Simulation summary

When C7H16NPSi (space group P21/m) is calculated with r2SCAN+rVV10, the EFG tensor eigenvalue V_zz for P is 8.56 ×10²¹ V/m² and the phosphorus electric field gradient (EFG) asymmetry parameter is 0.05.

When Ba2Ni2CuN2 (space group No. 64) is calculated with r2SCAN meta-GGA, the Ni quadrupolar coupling constant C_Q (absolute value) is 19.8 MHz, the highest NQR transition frequency for Ni is 10.1 MHz, the EFG tensor eigenvalue V_zz for Cu is -7.36 ×10²¹ V/m², the copper electric field gradient (EFG) asymmetry parameter is 0.90, the Cu quadrupolar coupling constant C_Q (absolute value) is 39.1 MHz and the highest NQR transition frequency for Cu is 22.1 MHz.

We ran r2SCAN meta-GGA on LuFe6Ge6 (space group No. 191) and found that its small-sphere absorption in water over the 400–700 nm range is 12 μm²/μm³ and its small-sphere absorption in water over the 700–1350 nm range is 4.5 μm²/μm³.

When Mn3Cr(PO4)6 (space group No. 146) is calculated with r2SCAN+U, the single-crystal elastic constant C11 is 158 GPa, the single-crystal elastic constant C12 is 24.6 GPa, the single-crystal elastic constant C13 is 49.8 GPa, the single-crystal elastic constant C33 is 113 GPa, the single-crystal elastic constant C44 is 57.1 GPa and the single-crystal elastic constant C14 is -5.6 GPa.

We ran r2SCAN meta-GGA on CeCr2Si2C (space group No. 123) and found that its interband imaginary permittivity ε″ at 0.5 eV is 36, its interband imaginary permittivity ε″ at 0.75 eV is 32, its interband imaginary permittivity ε″ at 1 eV is 34, its interband imaginary permittivity ε″ at 1.25 eV is 34, its interband imaginary permittivity ε″ at 1.5 eV is 22 and its interband imaginary permittivity ε″ at 2 eV is 17.

We ran r2SCAN meta-GGA on FeGeO (space group No. 38) and found that its O 2p orbital occupancy per atom is 5.0 and its occupied O 2p band center relative to the Fermi level is -5.53 eV.

We ran r2SCAN meta-GGA on DyRhGe2 (space group No. 71) (remark: metallic, and in good metals electrons carry most of the heat) and found that its bulk-to-shear modulus ratio is 2.29, its P-wave velocity V_P is 4.64 km/s, its transverse elastic wave velocity v_t is 2.44 km/s, its Debye sound velocity v_D is 2.73 km/s, its Debye temperature T_D is 306 K and its minimum phonon thermal conductivity is 0.75 W/m-K.

We ran HSE06 hybrid DFT on Na2LiOCl (space group No. 123) and found that its theoretical lowest direct bandgap is 4.58 eV and its theoretical fundamental gap including spin–orbit effects is 4.55 eV.

When Sc2IrAuC (space group No. 123) is calculated with r2SCAN meta-GGA, the reflectance at 450 nm is 38 %, the reflectance at 550 nm is 47 %, the reflectance at 633 nm is 48 % and the reflectance at 650 nm is 48 %.

We ran r2SCAN+U on Mn2(SO4)(OH)2 (space group No. 15) and found that its theoretical lowest direct bandgap is 3.86 eV.

We ran r2SCAN+rVV10 on C20H36NiS8 (space group No. 2) and found that its centre of gravity of the occupied S 3p states with respect to the top of the valence band is -3.91 eV.

We ran r2SCAN+rVV10 on ordered Na0.2Li0.8I (space group No. 139) and found that its mean Bader effective charge Q_B of Na is 0.85 e, its mean Bader effective charge Q_B of Li is 0.91 e and its mean Bader effective charge Q_B of I is -0.90 e.

We ran r2SCAN meta-GGA on InGaSn6 (space group P4/mmm) and found that its free-carrier plasma frequency is 8.93 eV, its root-mean-square Fermi velocity is 12.7 ×10⁵ m/s, its ρλ is 8.19 ×10⁻¹⁶ Ω m², its lowest plasma frequency ω_p is 8.89 eV, its largest intraband plasma frequency is 8.96 eV and its ρλ along the most favorable axis is 8.01 ×10⁻¹⁶ Ω m².

When ordered Ba0.5Ca0.5ZrO3 (space group No. 65) is calculated with HSE06 hybrid DFT, the theoretical E_g is 4.66 eV.

When Ag2Al (space group No. 62) is calculated with r2SCAN meta-GGA, the mean imaginary dielectric constant ε₂ due to interband transitions at wavelengths of 800 to 2500 nm is 18.

We ran r2SCAN meta-GGA on Y2PdGa2 (space group C2/m) and found that its interband imaginary permittivity ε″ at 0.5 eV is 54, its interband imaginary permittivity ε″ at 0.75 eV is 48, its interband imaginary permittivity ε″ at 1 eV is 43, its interband imaginary permittivity ε″ at 1.25 eV is 26, its interband imaginary permittivity ε″ at 1.5 eV is 22 and its interband imaginary permittivity ε″ at 2 eV is 12.